Calculated properties

monoclinic HfO2, Ca-for-Hf substitution neighboring a Ta-for-Hf substitution, minimum-energy configuration at every charge state | hybrid DFT (HSE06) (remark: the supercell may bias an open shell's anisotropy; not checked against measurements) | lowest principal elastic dipole moment at charge -2 and EF = Ev (positive sign: defect expands the lattice) 3.4 eV | median eigenvalue of Pij for q = -2 and EF = Ev (positive = lattice expansion) 6.5 eV | largest principal value of the elastic dipole tensor in charge state -2 with the Fermi level at the VBM (positive for lattice expansion) 14.9 eV
CrF3(01-12) (5-fold-coordinated site), reaction Cr(Me2amd)* + 2 F* → Cr vacancy + CrF2(Me2amd)(g) (Me2amd = N,N'-dimethylacetamidinate) at a top Cr atom (originally bonded to 5 F), cell area 1.27 nm² | HSE06-D3(BJ)//r2SCAN+rVV10 (remark: not checked against measurements; includes a rearrangement of the surface) | energy cost of releasing the etch product from the surface into the gas phase 6.73 eV
alpha-Al2O3 (R-3c), C on O's site next to Y on Al's site, charge +1, spin 1/2, about C1 symmetry, nucleus: Al with 6 O at 1.84 to 1.97 Å, 2.88 Å from the atom with the most spin | DD-PBE0 on HSE06 geometries (remark: a lower, rearranged state exists; the isotropic part lacks core polarization) | isotropic component of the aluminum-27 hyperfine interaction 18.2 MHz | b(²⁷Al) = (A∥ − A_iso)/2 1.73 MHz
otherwise H-covered cubic SiC(001)-2×1 (3C polytype), reaction N2(g) → N2* (addition to dangling bonds; one N atom bonds to each site) at the two atoms of one dimer (bare Si and bare Si), surface supercell of 1.52 nm² | r2SCAN+rVV10 (remark: not checked against measurements) | ΔE_rxn from the separated reactants to the product 0.40 eV
amorphous SiO2 with 4.1 OH groups/nm², C atom (in C8H11O2Si; bonded to 3 H and O; one of 2 alike) of the adsorbed product of the step O-H* + SiPh(OMe)3 → O-SiPh(OMe)2* + MeOH, coverage 0.69 × 10¹⁴ cm⁻² | r2SCAN ΔSCF on r2SCAN+rVV10 geometries (remark: not checked against measurements; one small patch, and a learned potential made the glass; the surface is metastable, as it has a lower form; the product may have lower forms) | core-level C 1s binding-energy shift relative to C bonded to 3 H and O in gaseous SiPh(OMe)3 0.29 eV
amorphous Ga-Zn oxide (Ga:Zn = 5:1), Zn atom (bonded to 4 O; 3.82 Å from the defect) at an O vacancy holding two H (charge 0; as two H on metals; the missing O was bonded to 3 Ga; nearest metals Ga at 1.9 Å, Ga at 2.1 Å, Ga at 2.6 Å, Ga at 3.0 Å and Ga at 3.4 Å) | LAK on r2SCAN geometries (remark: such values missed their lab check; a learned potential made the glass) | nuclear quadrupole coupling constant C_Q of ⁶⁷Zn 39.4 MHz
clean 2×1-reconstructed Si(001) surface, band of the antisymmetric N-H stretch of NH2 bonded to Ge (one mode per cell) at the reacting site after the step NH3(g) → NH2* + H* (at neighbouring atoms of two dimers in one row (bare Ge and bare Ge)), simulation cell of 2.4 nm² | r2SCAN+rVV10 (remark: the product may have lower forms) | bond length averaged over the stretching bonds 1.016 Å | Cartesian harmonic force constant k coupling the two atoms along their bond 40.9 eV/Å²
bare diamond(100), with symmetric dimers (2×1), Si atom (in C2H6ClSi; bonded to 2 C and Cl, and to C of the surface) of reacted SiMe3Cl (split into C2H6ClSi (on C) and CH3 (on C)), coverage 0.99 per nm² | HSE06 ΔSCF on r2SCAN+rVV10 geometries (remark: not checked against measurements; other products may be lower) | shift of the silicon 2p3/2 binding energy from that of silicon bonded to 3 C and one Cl in trimethylsilyl chloride vapour -0.24 eV
indium zinc oxide (amorphous, 1 In per 5 Zn), Zn atom (bonded to 4 O; 2.81 Å from the defect) at an O vacancy holding one H (charge +1; as H on metal; the missing O was bonded to 2 In and 2 Zn; nearest metals Zn at 2.0 Å, In at 2.2 Å, Zn at 2.3 Å, In at 2.4 Å and In at 2.8 Å) | DFT (r2SCAN) (remark: such values missed their lab check; a learned potential made the glass) | nuclear quadrupole coupling constant C_Q of ⁶⁷Zn -19.1 MHz | asymmetry ηQ of the quadrupole coupling tensor 0.31
gaseous ZrCp(NMe2)3, name: (cyclopentadienyl)tris(dimethylamido)zirconium | G0W0@ωB97X-D3(BJ)//ωB97X-D3(BJ) (remark: not checked against measurements) | BE of occupied level 1 (levels counted from the highest, degeneracies grouped) 7.3 eV | BE of occupied level 2 (levels counted from the highest, degeneracies grouped) 7.9 eV | BE of occupied level 3 (levels counted from the highest, degeneracies grouped) 8.1 eV | BE of occupied level 4 (levels counted from the highest, degeneracies grouped) 8.9 eV | BE of occupied level 5 (levels counted from the highest, degeneracies grouped) 10.5 eV | BE of occupied level 6 (levels counted from the highest, degeneracies grouped) 10.9 eV
hydroxylated wurtzite ZnO(0001), OH_br density = 5.6 nm⁻² (br = bridging), reaction O-H* + InCp → O-In* + CpH (first ligand exchange), surface supercell of 1.08 nm² | transition-state theory on r2SCAN+rVV10 (remark: this method missed its lab check on barriers; the polar slab has an unscreened field; the products lie above the transition state) | log₁₀ of the rate of crossing the barrier from the gas, per free site, in s⁻¹, at p = 1 Torr and T = 400 °C 3.1 | log10[k(100 °C)/s⁻¹], starting from the adsorbed state -2.7 | log10[k(200 °C)/s⁻¹], starting from the adsorbed state 0.6 | log10[k(300 °C)/s⁻¹], starting from the adsorbed state 2.7 | log10[k(400 °C)/s⁻¹], starting from the adsorbed state 4.1
gallium zinc oxide (amorphous, 1 Ga per 2 Zn), H atom (neighbours Zn at 1.70 Å (which has 3 O), Zn at 1.73 Å (2 O); nearest O at 2.75 and 2.79 Å) at an O vacancy holding two H (charge 0; as two H on metals; the missing O was bonded to 4 Zn; nearest metals Zn at 1.6 Å, Zn at 1.8 Å, Zn at 2.3 Å, Zn at 2.6 Å and Zn at 3.4 Å) | HSE06 on r2SCAN geometries (remark: such values missed their lab check, which had only other elements; a learned potential made the glass) | ²H C_Q 0.057 MHz | asymmetry ηQ of the quadrupole coupling tensor 0.43